First-principles data

r2SCAN gives IrNiGe2 (Pmn2_1) a ρλ product along the least favorable axis of 58.6 ×10⁻¹⁶ Ω m².
r2SCAN predicts that Ga2Mg5La (Immm) has a ΔEf of -0.30 eV per atom.
r2SCAN + spin-orbit coupling gives NiMnP2 (Pmn2_1) a magnetocrystalline anisotropy energy per unit volume of 0.38 MJ/m³ and an anisotropy energy E_ani of 0.12 meV per magnetic atom.
r2SCAN predicts that Tl2FePuO8 (P-1) has a calculated minimum vertical gap between the valence and conduction bands of 0.34 eV and a calculated Eg (with SOC) of 0.22 eV.
r2SCAN gives La2Ni5B4 (C2/m) a ΔEf of -0.48 eV per atom.
r2SCAN+U gives Sr2YCu2FeO7 (Ima2) a bulk-to-shear modulus ratio of 1.98, a longitudinal acoustic velocity of 6.18 km s⁻¹, a transverse speed of sound of 3.40 km s⁻¹, a mean sound speed of 3.79 km s⁻¹, a T_Debye of 480 K and a κL,min of 1.3 W/m-K.
r2SCAN+rVV10 predicts that AlAgK2As2 (Ibam) has a K 3p electron count per atom (filled states) of 6.0, a centre of gravity of the occupied K 3p states with respect to the top of the valence band of -14.76 eV, an Ag 4d electron count per atom (filled states) of 9.9, a centre of gravity of the occupied Ag 4d states with respect to the top of the valence band of -4.17 eV, an Al 3p electron count per atom (filled states) of 1.9 and an As 4s electron count per atom (filled states) of 1.6.
r2SCAN+U+rVV10 gives MnH10C8O12 (P-1) a hole effective mass mh* at 17° from [100] of 4.0 m0, a mh* at 13° from [10−1] of 16 m0 and a hole effective mass at 13° from the normal to the ac plane of 30 m0.
r2SCAN predicts that Ti4ScN6 (Cmcm) has an ε1 at 633 nm of 10 and an imaginary part of the dielectric function at 633 nm of 2.4.
r2SCAN gives PdBa (Cmcm) a density of states at the Fermi energy of 0.14 per eV per atom.
r2SCAN predicts that NaTl3Nb4O9(PO4)2 (Ama2) has a P 3p electron count per atom (filled states) of 1.0, a centre of gravity of the occupied P 3p states with respect to the top of the valence band of -5.03 eV, an O 2p electron count per atom (filled states) of 4.9 and a centre of gravity of the occupied O 2p states with respect to the top of the valence band of -2.46 eV.
r2SCAN shifted to the HSE06 gap predicts that MnKP (P4/nmm) has an ordinary index no at 589 nm (E ⊥ c) of 3.44 and a RI at 589 nm (along c) of 2.82.